r2SCAN+rVV10 run on amorphous SiO2 with 4.1 OH per nm², reaction O-H* + O-AlEt2* → (O)2AlEt* + C2H6 (later ligand exchange; following O-H* + AlEt3 → O-AlEt2* + C2H6; the grafted Al is bonded to one O and one OH of the surface), 1.45 nm² cell (remark: one patch of a glass that a learned potential made) finished: Bader charge of the reacting Al atom at the transition state = 2.48 e, Bader charge of the reacting C atom at the transition state = -0.69 e
r2SCAN+rVV10 run on amorphous Al2O3 with 7.2 OH/nm², reaction C6H15OSi* + H* → C6H16OSi at a full inhibitor layer of butyl(dimethylamino)dimethylsilane (bound by SiMe2(nBu)(NMe2) + H* → SiC6H15* + C2H7N; 2.7 per nm²), 1.11 nm² supercell (remark: one patch of a glass that a learned potential made; the slab has a lower form) finished: Bader charge of the reacting Al atom at the transition state = 2.60 e, Bader charge of the reacting H atom at the transition state = 0.63 e
r2SCAN+rVV10 run on otherwise clean (10-10)-oriented AlN surface, reaction C2H5* + H* → C2H6(g) (recombinative desorption) at two bonded surface atoms (Al-C2H5 and N-H), 1.23 nm² surface cell finished: Bader charge of the reacting Al atom at the transition state = 2.50 e, Bader charge of the reacting N atom at the transition state = -2.29 e, Bader charge of the reacting H atom at the transition state = 0.29 e, Bader charge of the reacting C atom at the transition state = -0.53 e
r2SCAN+rVV10 run on clean GaN(0001)-2×2 with Ga adatoms, reaction Al(CH3)3(g) → Al(CH3)2* + CH3* (dissociative adsorption; Al(CH3)2 goes to the Ga rest atom and CH3 to the Ga adatom) at an adatom and the nearest rest atom (bare Ga and bare Ga), 1.05 nm² cell (remark: the saddle covers only a later part of the step) finished: Bader charge of the reacting Al atom at the transition state = 2.09 e, Bader charge of the reacting C atom at the transition state = -0.43 e
r2SCAN+rVV10 run on bare Ru(0001), reaction AlMe2(OiPr) → AlMe(OiPr)* + Me* (AlMe2(OiPr) = isopropoxodimethylaluminium) at a full inhibitor layer of aniline (bound by aniline → C6H6N* + ½ H2; 1.9 per nm²), 1.57 nm² cell finished: Bader charge of the reacting Al atom at the transition state = 2.26 e, Bader charge of the reacting C atom at the transition state = -0.29 e